Computed values

## bare WC(0001) with W termination, RuO4 adsorbed, 0.88 nm² periodic slab model
r²SCAN+rVV10 results
remark: a bond of the adsorbed molecule is much longer than in the gas; a lower, reacted state exists
change in the cell's dipole moment on adsorption (positive if its positive end points outward): 0.03 e Å
change in work function on adsorption: -0.08 eV
zero-point correction to the adsorption energy: -0.01 eV

## bare W(110), tetrakis(dimethylamido)hafnium adsorbed on a full inhibitor layer of phenylphosphonic acid (bound by PhPO3H2 → PC6H6O3* + ½ H2; 2.0 per nm²), 1.48 nm² cell, gas at 10 Pa
transition-state theory on r²SCAN+rVV10 results
remark: not checked against measurements; with estimated vibrations
log10 of the equilibrium fractional coverage by the intact molecule, ignoring reactions (250 °C): -6.2

## amorphous MoO3 with 4.1 OH/nm² (model of the native oxide on Mo), reaction Ru(PhEt)(Et-chd) → Ru(PhEt)* + Et-chd (Ru(PhEt)(Et-chd) = (1-ethyl-1,4-cyclohexadiene)(ethylbenzene)ruthenium), 1.46 nm² periodic slab model
HSE06-D3(BJ)//r²SCAN+rVV10 results
remark: r2SCAN+rVV10 missed its lab check on barriers; a lower path may exist; from a constrained structure, not a true saddle; its electronic state is in doubt; one patch of a glass that a learned potential made
activation barrier (from the adsorbed state): 0.98 eV
transition-state energy (relative to the separated reactants): -1.21 eV

## clean (110) surface of NiAl, tetrakis(dimethylamido)hafnium adsorbed on a full inhibitor layer of butanethiol (bound by BuSH → C4H9S* + ½ H2; 6.5 per nm²), less one molecule per cell,, 0.92 nm² periodic slab model
r²SCAN+rVV10 results
remark: the reference layer relaxed to a lower form
shortest distance from the molecule's H to an inhibitor's H: 2.22 Å
height of the precursor's Hf above the undisturbed layer's top heavy atom: 2.6 Å
net Bader charge of the adsorbed molecule: 0.02 e

## amorphous HfO2 with 6.7 OH per nm², reaction O-[C3H9Si]* + GaCl3 → O-GaCl2* + [C3H9Si]Cl at a full inhibitor layer of (dimethylamino)trimethylsilane (bound by SiMe3(NMe2) + H* → SiC3H9* + C2H7N; 2.5 per nm²), less one molecule per cell,, 1.19 nm² cell
r²SCAN+rVV10 results
remark: one patch of a glass that a learned potential made
reacting Si-Cl distance at the transition state: 2.43 Å
reacting Ga-O distance at the transition state: 1.85 Å
reacting Si-O distance at the transition state: 2.09 Å
reacting Ga-Cl distance at the transition state: 2.25 Å

## a-SiO2 with a surface OH coverage of 4.1 per nm², reaction [C8H18O3P]* + Ru(tmm)(CO)3 → [C8H18O3P]Ru(tmm)(CO)2* + CO (Ru(tmm)(CO)3 = tricarbonyl(trimethylenemethane)ruthenium) at a full inhibitor layer of octylphosphonic acid (bound by OctPO3H2 + OH* → PC8H18O3* + H2O; 4.1 per nm²), less one molecule per cell,, cell footprint 1.45 nm², gas pressure set to 10 Pa
transition-state theory on r²SCAN+rVV10 results
remark: not checked against measurements; an unconfirmed saddle; one patch of a glass that a learned potential made; the reference layer relaxed to a lower form; the separated products may be too high; the slab has a lower form; with estimated vibrations
log10 of the net rate per site in s⁻¹, ignoring competing reactions (150 °C): -22.3
log10 of the net rate per site in s⁻¹, ignoring competing reactions (250 °C): -18.4
log10 of the net rate per site in s⁻¹, ignoring competing reactions (350 °C): -15.7

## clean (100) surface of TiN, trimethylgallium adsorbed on a full inhibitor layer of butanethiol (bound by BuSH → C4H9S* + ½ H2; 5.6 per nm²), less one molecule per cell,, cell footprint 1.78 nm², gas pressure set to 10 Pa
transition-state theory on r²SCAN+rVV10 results
remark: not checked against measurements; the reference layer relaxed to a lower form; with estimated vibrations
log10 of the equilibrium fractional coverage by the intact molecule, ignoring reactions (250 °C): -8.8

## bare (0001) face of ruthenium, reaction Hf(NMe2)4 → Hf(NMe2)3* + NMe2* (Hf(NMe2)4 = tetrakis(dimethylamido)hafnium) at a full inhibitor layer of octylphosphonic acid (bound by OctPO3H2 → PC8H18O3* + ½ H2; 5.7 per nm²), cell footprint 1.57 nm², gas pressure set to 10 Pa
transition-state theory on r²SCAN+rVV10 results
remark: not checked against measurements; a structure isn't fully relaxed; a surface atom is drawn up, over an unknown barrier; from a constrained structure, not a true saddle; the final products' energy is unknown; with estimated vibrations
log10 of the net rate per site in s⁻¹, ignoring competing reactions (150 °C): -86.7
log10 of the net rate per site in s⁻¹, ignoring competing reactions (250 °C): -71.4
log10 of the net rate per site in s⁻¹, ignoring competing reactions (350 °C): -61.0

## AlN(0001), with NH2 on three in four of the top Al atoms and NH3 on the rest, carrying the product of N-H* + Ru(cymene)(chd) → N-Ru(cymene)(chd·H)*, reaction Ru(cymene)(chd·H)* + H2 → RuH(cymene)* + chd·H2, 1.00 nm² cell, gas at 10 Pa
transition-state theory on HSE06-D3(BJ)//r²SCAN+rVV10 results
remark: not checked against measurements; a higher saddle may lie on the way; a lower path may exist; the polar slab has an unscreened field; the precursor's own reaction is doubtful; with estimated vibrations
log10 of the net rate per site in s⁻¹, ignoring competing reactions (150 °C): -6.7
log10 of the net rate per site in s⁻¹, ignoring competing reactions (250 °C): -4.4
log10 of the net rate per site in s⁻¹, ignoring competing reactions (350 °C): -2.9
log10 of the net rate per site in s⁻¹, ignoring competing reactions (450 °C): -1.8

## OH-terminated wz-CoO(0001), 5.7 bridge-bonded OH per nm², a model for cobalt's native oxide, reaction Mo(cht)(CO)3 → Mo(cht)(CO)2* + CO (Mo(cht)(CO)3 = tricarbonyl(cycloheptatriene)molybdenum), 1.40 nm² periodic slab model
rev-vdW-DF2//r²SCAN+rVV10 results
remark: r2SCAN+rVV10 missed its lab check on barriers; an approximate top, which may be no true saddle; the saddle may be that of another motion; this method nearly closes the oxide's gap
transition-state energy (relative to the separated reactants): -0.45 eV

## a-Si3N4 slab terminated by NH2 (4.3 nm⁻²) and NH (4.3 nm⁻²), reaction N-[C6H12BO2]* + Ru(EtCp)2 → N-Ru(EtCp)* + [C6H12BO2]EtCp (Ru(EtCp)2 = bis(ethylcyclopentadienyl)ruthenium) at a full inhibitor layer of pinacolborane (bound by HBpin + H* → BC6H12O2* + H2; 1.7 per nm²), less one molecule per cell,, cell footprint 1.16 nm², gas pressure set to 10 Pa
transition-state theory on r²SCAN+rVV10 results
remark: not checked against measurements; from a constrained structure, not a true saddle; its edge-sharing tetrahedra may be unusually reactive; one patch of a glass that a learned potential made; the final products' energy is unknown; the slab has a lower form; with estimated vibrations
log10 of the net rate per site in s⁻¹, ignoring competing reactions (150 °C): -61.9
log10 of the net rate per site in s⁻¹, ignoring competing reactions (250 °C): -50.3
log10 of the net rate per site in s⁻¹, ignoring competing reactions (350 °C): -42.5

## bare Rh(111) vs. a-HfO2 (6.7 OH/nm²), initial uptake of MoO2Cl2 with no inhibitor, precursor gas at 10 Pa
transition-state theory on r²SCAN+rVV10 (no better than guessing on published processes) results
remark: this method missed its lab check on sticking probabilities; first steps on ideal surfaces, not a film's selectivity; one patch of a glass that a learned potential made; this approach missed its lab check on selectivity; uptake on Rh(111) may be too high
log10 of the uptake rate on Rh(111) over that on HfO2 (250 °C): 0.0
log10 of the uptake rate on Rh(111) over that on HfO2 (400 °C): 0.0
log10 of the uptake rate on Rh(111) over that on HfO2 (550 °C): 0.0

## rutile SnO2(110) bearing 4.7 on-top (terminal) OH and 4.7 bridging OH per square nanometre, reaction O-H* + Hf(NMe2)4 → O-Hf(NMe2)3* + HNMe2 (Hf(NMe2)4 = tetrakis(dimethylamido)hafnium), cell footprint 1.29 nm², gas pressure set to 10 Pa
transition-state theory on optB88-vdW//r²SCAN+rVV10 results
remark: r2SCAN+rVV10 missed its lab check on sticking probabilities; a lower, reacted state exists; an electron probably moves on adsorption; an upper limit; includes a surface proton's move; no saddle was found; sensitive to the slab's thickness
log10 of the net rate per site in s⁻¹, ignoring competing reactions (150 °C): 4.1
log10 of the net rate per site in s⁻¹, ignoring competing reactions (250 °C): 4.1
log10 of the net rate per site in s⁻¹, ignoring competing reactions (350 °C): 4.0
log10 of the net rate per site in s⁻¹, ignoring competing reactions (450 °C): 4.0

## bare (111) face of copper, bis(2,4-dimethylpentadienyl)ruthenium adsorbed on a full inhibitor layer of aniline (bound by aniline → C6H6N* + ½ H2; 5.4 per nm²), less one molecule per cell,, cell footprint 1.48 nm², gas pressure set to 10 Pa
transition-state theory on rev-vdW-DF2//r²SCAN+rVV10 results
remark: not checked against measurements; with estimated vibrations
log10 of the equilibrium fractional coverage by the intact molecule, ignoring reactions (250 °C): -10.9

## a-Al2O3 with a surface OH coverage of 7.2 per nm², Mo(CO)6 adsorbed on a full inhibitor layer of octylphosphonic acid (bound by OctPO3H2 → OctPO3H2*; 4.5 per nm²), 1.11 nm² periodic slab model
transition-state theory on ωB97M-V//r²SCAN+rVV10 results
remark: not checked against measurements; one patch of a glass that a learned potential made; the reference layer relaxed to a lower form; the slab has a lower form; with estimated vibrations
Arrhenius activation energy of molecular desorption (250 °C): 0.46 eV
log10 of the rate constant of molecular desorption in s⁻¹ (150 °C): 10.9
log10 of the rate constant of molecular desorption in s⁻¹ (250 °C): 12.0
log10 of the rate constant of molecular desorption in s⁻¹ (350 °C): 12.7

## bare C54-TiSi2(001), reaction C5H4N* + H2 → pyridine + H* at a full inhibitor layer of pyridine (bound by pyridine → C5H4N* + H*; 3.8 per nm²), 1.57 nm² cell, gas at 10 Pa
transition-state theory on r²SCAN+rVV10 results
remark: this method missed its lab check on layers' densities and losses; a higher saddle may lie on the way; may be too slow, as its settled product isn't used; other bonds change too; the slab has a lower form
Arrhenius activation energy of the reaction from the adsorbed state (250 °C): 1.33 eV
log10 of the prefactor of the reaction from the adsorbed state in s⁻¹ (250 °C): 13.0
log10 of the rate constant of the reaction from the adsorbed state in s⁻¹ (250 °C): 0.2
log10 of the reverse rate constant in s⁻¹ (250 °C): 6.3
log10 of the reaction probability per collision (250 °C): -15.6